DFT results

When the point defect Ar_i⁰ in cubic ScIrBi in F-43m (24-atom cell) is calculated with PBEsol, the density of states within about 0.4 eV of the Fermi level is 0.735 states/eV per atom.
We ran MS1 on 4H hexagonal Ag and found that its density of states within about 0.4 eV of the Fermi level is 0.280 states/eV per atom.
We ran SG4 on Au substituting for Cu in Hf4RhCu in P4/mmm (1 in 4) and found that its density of states within about 0.4 eV of the Fermi level is 0.700 states/eV per atom.
We ran r2SCAN+SOC on Mo3S3I in R-3 and found that its density of states within about 0.4 eV of the Fermi level is 0.566 states/eV per atom.
When the point defect Cd_Au in tetragonal Ca2Pd3AuSi4 in P-4m2 (1 in 4) is calculated with PBEsol, the density of states within about 0.4 eV of the Fermi level is 0.456 states/eV per atom.
When vanadium replacing Cr in cubic Ti2CrIr in Fm-3m (12.5% V) is calculated with r2SCAN+rVV10, the density of states within about 0.4 eV of the Fermi level is 0.617 states/eV per atom, the spin polarisation near the Fermi level is -72.67 %, the net spin moment of the cell is 7.684 μB and the largest spin moment on one atom is 2.152 μB.
We ran HSE06 on cubic HfTaFe4 in F-43m and found that its density of states within about 0.4 eV of the Fermi level is 0.390 states/eV per atom, its spin polarisation near the Fermi level is 54.86 %, its shear modulus (Hill average) is 92.49 GPa, its Young's modulus (Hill average) is 231.5 GPa, its elastic constant C11 is 285.4 GPa and its elastic constant C12 is 90.29 GPa.
We ran PBEsol on the point defect As_Ge in tetragonal Y4Ge2N in I4/mmm (1 in 10) and found that its density of states within about 0.4 eV of the Fermi level is 0.617 states/eV per atom.
We ran GAM on the point defect C_i⁰ in tetragonal Ca2RhPt3Ga4 in P-4m2 (30-atom cell) and found that its density of states within about 0.4 eV of the Fermi level is 0.468 states/eV per atom.
When KMo6S8 in R-3 is calculated with HSE06, the density of states within about 0.4 eV of the Fermi level is 0.437 states/eV per atom.
When the point defect O_N (site 2 of 3) in hexagonal Nb6CN5 in P-6m2 (1 in 20) is calculated with r2SCAN+rVV10, the density of states within about 0.4 eV of the Fermi level is 0.226 states/eV per atom.
When a neutral Co vacancy (next to 6 Co, 7 Ga and 1 Ge) in Co6Ga5Ge in Cmmm (36-atom cell) is calculated with r2SCAN, the density of states within about 0.4 eV of the Fermi level is 0.449 states/eV per atom, the spin polarisation near the Fermi level is 17.97 %, the net spin moment of the cell is 7.893 μB and the largest spin moment on one atom is 0.835 μB.
We ran HSE06 on trigonal TiMoSiC3 in P3m1 and found that its density of states within about 0.4 eV of the Fermi level is 0.167 states/eV per atom.
We ran HSE06 on cubic Y4RhAl in F-43m and found that its density of states within about 0.4 eV of the Fermi level is 0.604 states/eV per atom.
When NbMo3S4Se4 in Cm is calculated with HSE06+D3(BJ), the density of states within about 0.4 eV of the Fermi level is 0.211 states/eV per atom.
When the point defect As_Si in hexagonal La2PdSi3 in P6/mmm (1 in 12) is calculated with optB88-vdW, the density of states within about 0.4 eV of the Fermi level is 0.411 states/eV per atom.